## GeSi$_{3}$ in P3m1
HSE06 results
theoretical electronic band gap: 0.99 eV

## TaNbCo$_{4}$ in R$\bar{3}$m, +4.5% (0001) biaxial strain
r2SCAN results
density of states N(E) averaged over approximately E$_{F}$ ± 0.4 eV: 1.115 states/eV per atom
spin polarization ratio near the Fermi energy: -6.12 %
largest single-site spin moment (m$_{max}$): 1.612 μ_B